Calculations on the reaction MoO2(acac)2* → MoO2(CH3C(O)CHC(CH2)O)(acac)* + H* on Mo(321) precovered with 7.8 H per nm² (1.67 nm² cell, acac: acetylacetonate) with rev-vdW-DF2 (remark: this method missed its lab check on clean surfaces' barriers; the barrier may be far too high, as the path may not begin at the reactant's lowest pose; further bonds break past the saddle) yield an activation barrier from the adsorbed reactant of 0.88 eV and an energy of the transition state relative to the gas-phase reactant of -5.52 eV. Calculations on the reaction RuO(dmbd)* → Ru(dmbd)* + O* on Ru(10-11) (dmbd: 2,3-dimethylbutadiene) with optB88-vdW//rev-vdW-DF2 (remark: the same calculation in rev-vdW-DF2 missed its lab check) yield an activation barrier from the adsorbed reactant of 0.03 eV. With rev-vdW-DF2, we obtain for the elementary step PH2* + * → PH* + H* on Ni2Al3(10-11) with Al termination (remark: this method missed its lab check) an activation barrier from the adsorbed reactant of 0.85 eV. With RPBE//rev-vdW-DF2, we obtain for the reaction IrCp(CO)2* → Ir(CO)2* + (Cp)* on Ir(111) precovered with 1.2 (Cp) per nm² (1.61 nm² cell) (remark: an adsorbate's ring lies on the surface, and has nearly left its metal) an activation barrier from the adsorbed reactant of 0.54 eV.